An O atom (neighbours Ga at 1.81 Å (which has 4 O), In at 2.07 Å (6 O), In at 2.26 Å (6 O)) in amorphous InGaZnO4 (cooled at 270 K/ps) (defect-free, quenched sample 1, 1 eV broadening, energy scale calibrated to ZnO's measured peak) was studied in LAK with a full core hole on r2SCAN geometries (remark: not checked against measurements; a learned potential made the glass), where its O K-edge absorption cross section at the 1st of 2 peaks equals 1.01 Mb and its absolute height of the 2nd of 2 peaks in the oxygen K-edge absorption spectrum equals 0.77 Mb. Within transition-state theory on HSE06-D3(BJ)//r2SCAN+rVV10, HfCl4 adsorbed on a full inhibitor layer of bis(dimethylamino)dimethylsilane (bound by SiMe2(NMe2)2 + H* → SiC4H12N* + C2H7N; 1.7 per nm²) on amorphous HfO2 film surface with an areal OH density of 6.7/nm² (1.19 nm² cell) (remark: not checked against measurements; one patch of a glass that a learned potential made; with estimated vibrations) is found to have an activation energy of non-dissociative desorption at 250 °C (Arrhenius) of 2.46 eV, a log10 of the first-order rate constant for molecular desorption in s⁻¹ at 150 °C of -10.8, a log10 of the first-order rate constant for molecular desorption in s⁻¹ at 250 °C of -5.2 and a log10 of the first-order rate constant for molecular desorption in s⁻¹ at 350 °C of -1.4. Within transition-state theory on optB88-vdW//r2SCAN+rVV10, the reaction O-H* + Ge2H6 → O-GeH3* + GeH4 on SiOCH, modeled as methylated amorphous SiO2 with 2.8 Si-CH3 and 1.4 OH per nm² (1.45 nm² cell, gas at 10 Pa) (remark: r2SCAN+rVV10 missed its lab check on sticking probabilities; one patch of a glass that a learned potential made; the slab may have a lower form; with estimated vibrations) is found to have a log10 of net reaction events per site per second at 150 °C, disregarding competing reactions of -16.6, a log10 of net reaction events per site per second at 250 °C, disregarding competing reactions of -13.3, a log10 of net reaction events per site per second at 350 °C, disregarding competing reactions of -11.1 and a log10 of net reaction events per site per second at 450 °C, disregarding competing reactions of -9.5. The reaction Hf(OtBu)4 → C16H35HfO4* + H* (by C-H scission; Hf(OtBu)4 = tetrakis(tert-butoxo)hafnium) at a full inhibitor layer of (dimethylamino)trimethylsilane (bound by SiMe3(NMe2) → SiC5H14N* + ½ H2; 1.9 per nm²), less one molecule per cell, on bare (0001) face of ruthenium (1.57 nm² cell) was studied in optB88-vdW//r2SCAN+rVV10 (remark: not checked against measurements; the inhibitors move aside, over an unknown barrier), where its reaction energy with the products still adsorbed, referenced to the separated reactants equals -1.27 eV.